DFT results

Co11Si5 (Pm-3m) by PBEsol (remark: without LO-TO splitting) → top zone-centre optical mode 403 cm⁻¹